Simulation summary

[scalar-relativistic LDA] neutral Na atom interacting with a neutral Hg atom in vacuum, state: lowest found, energy reference: free atoms (remark: not checked against measurements): pair interaction energy at an interatomic distance of 0.6 Å = 739.3 eV, pair interaction energy at an interatomic distance of 0.7 Å = 436.1 eV, pair interaction energy at an interatomic distance of 0.8 Å = 269.7 eV, pair interaction energy at an interatomic distance of 0.9 Å = 172.3 eV, pair interaction energy at an interatomic distance of 1 Å = 112.3 eV, pair interaction energy at an interatomic distance of 1.1 Å = 73.63 eV